Simulation summary

Task: estimate the DFT-r2SCAN result for CaNi2Sb (R-3m).
Answer: average Bader volume of Ca 14.8 Å3, average Bader volume of Ni 17.5 Å3 and average Bader volume of Sb 28.0 Å3

Task: estimate the r2SCAN+rVV10 result for RbAuBr4 (#14).
Answer: average Bader volume of Rb 28.3 Å3, average Bader volume of Au 23.4 Å3 and average Bader volume of Br 35.9 Å3

Q: What does r2SCAN+rVV10 give for Ba6CuN2 (#12)?
A: The average Bader volume of Ba is 44.6 Å3, the average Bader volume of Cu is 49.0 Å3 and the average Bader volume of N is 23.8 Å3.

Q: What does DFT-r2SCAN give for BiGa2AlS6 (C2/c)?
A: The average Bader volume of Bi is 22.4 Å3, the average Bader volume of Ga is 12.8 Å3, the average Bader volume of Al is 5.8 Å3 and the average Bader volume of S is 30.0 Å3.

Task: estimate the r2SCAN+rVV10 result for γ-chlorpropamide (C10H13ClN2O3S).
Answer: average Bader volume of C 9.6 Å3, average Bader volume of H 5.9 Å3, average Bader volume of O 17.6 Å3, average Bader volume of N 13.7 Å3, average Bader volume of S 5.6 Å3 and average Bader volume of Cl 31.0 Å3

Q: What does DFT-r2SCAN give for Y2HfN3 (#139)?
A: The average Bader volume of Y is 12.6 Å3, the average Bader volume of Hf is 11.9 Å3 and the average Bader volume of N is 14.6 Å3.

Q: What does r2SCAN+rVV10 give for ZrSnTe4 (#36)?
A: The average Bader volume of Zr is 15.2 Å3, the average Bader volume of Sn is 24.0 Å3 and the average Bader volume of Te is 38.2 Å3.

Q: What does r2SCAN+rVV10 give for MnTeS4 (P2/m)?
A: The average Bader volume of Mn is 9.4 Å3, the average Bader volume of Te is 19.0 Å3 and the average Bader volume of S is 24.7 Å3.

Q: What does DFT-r2SCAN give for η-carbide Nb4Ni2C?
A: The average Bader volume of Nb is 14.7 Å3, the average Bader volume of Ni is 14.6 Å3 and the average Bader volume of C is 11.2 Å3.

Q: What does DFT-r2SCAN give for YZr2Co9 (R-3m)?
A: The average Bader volume of Y is 13.9 Å3, the average Bader volume of Zr is 13.9 Å3 and the average Bader volume of Co is 13.7 Å3.

Task: estimate the DFT-r2SCAN result for Ti2Au8Zn (#12).
Answer: average Bader volume of Ti 9.7 Å3, average Bader volume of Au 19.6 Å3 and average Bader volume of Zn 11.7 Å3

Q: What does DFT-r2SCAN give for YScAgAu (P4mm)?
A: The average Bader volume of Y is 16.4 Å3, the average Bader volume of Sc is 11.6 Å3, the average Bader volume of Ag is 28.2 Å3 and the average Bader volume of Au is 29.7 Å3.

Q: What does DFT-r2SCAN give for LuNbOs2 (#123)?
A: The average Bader volume of Lu is 12.8 Å3, the average Bader volume of Nb is 12.2 Å3 and the average Bader volume of Os is 21.9 Å3.

Q: What does r2SCAN+rVV10 give for Sr6SbP2I3 (#12)?
A: The average Bader volume of Sr is 21.2 Å3, the average Bader volume of Sb is 55.1 Å3, the average Bader volume of P is 44.2 Å3 and the average Bader volume of I is 53.3 Å3.

Q: What does r2SCAN+U+rVV10 give for V3SBr6Cl (Cm)?
A: The average Bader volume of V is 10.1 Å3, the average Bader volume of S is 26.9 Å3, the average Bader volume of Br is 31.7 Å3 and the average Bader volume of Cl is 26.3 Å3.

Q: What does DFT-r2SCAN give for Mn2SiB2 (#65)?
A: The average Bader volume of Mn is 9.1 Å3, the average Bader volume of Si is 11.0 Å3 and the average Bader volume of B is 8.1 Å3.